[AM05] SnSi2 (I41/amd), +1.6% biaxial strain in the (110) plane, other dimensions held: calculated electronic band gap = 0.00 eV